pristine molybdenum (110) substrate, N atom (bonded to 2 C and Ta; one of 2 alike) of intact adsorbed Ta(NMe2)5, coverage 0.89 per nm² | r2SCAN ΔSCF on r2SCAN+rVV10 geometries (remark: not checked against measurements; partly dissociated, with a bond stretched by over 18%; at best metastable, as a reacted form is lower; the hole is probably overscreened in this small cell; a charge-transfer final state, so the main line may lie higher) | core-level N 1s binding-energy shift (relative to N bonded to 2 C and Ta in gaseous Ta(NMe2)5, a mean over 5 such atoms, after adding the adsorbate-free surface's work function) -0.29 eV | final-state (screening) part of the N 1s shift (relative to N bonded to 2 C and Ta in gaseous Ta(NMe2)5, a mean over 5 such atoms, after adding the adsorbate-free surface's work function) -1.78 eV
bare Pt(111), N atom (in C2H6N; bonded to 2 C, and to 2 Pt of the surface) of the adsorbed product of the step Ti(NMe2)4 → Ti(NMe2)3* + NMe2*, coverage 0.94 per nm² | RPBE ΔSCF on r2SCAN+rVV10 geometries (remark: not checked against measurements; the program warned about the relaxation's electronic state; the product may have lower forms) | core-level N 1s binding-energy shift (relative to N bonded to 2 C and Ti in gaseous Ti(NMe2)4, after adding the adsorbate-free surface's work function) 1.31 eV
bare Co(0001), N atom (bonded to 3 F, and to Co of the surface) of intact adsorbed NF3, coverage 1.19 per nm² | RPBE ΔSCF on r2SCAN+rVV10 geometries (remark: not checked against measurements; at best metastable, as a reacted form is lower) | core-level N 1s binding-energy shift (relative to N bonded to 3 F in gaseous NF3, after adding the adsorbate-free surface's work function) -4.64 eV
am-InGaZnO$_{4}$ with a surface OH concentration of 6.9 per nm², N atom (in C4H12HfN2; bonded to 2 C and Hf) of the adsorbed product of the step O-H* + O-Hf(NMe2)3* → (O)2Hf(NMe2)2* + HNMe2 (earlier: Hf(NMe2)4 binds at O-H and loses NMe2 as HNMe2), coverage 0.86 per nm² | PBEsol ΔSCF on r2SCAN+rVV10 geometries (remark: not checked against measurements; one small patch, and a learned potential made the glass; the surface is metastable, as it has a lower form; the product may have lower forms) | core-level N 1s binding-energy shift (relative to N bonded to 2 C and Hf in gaseous Hf(NMe2)4) -0.72 eV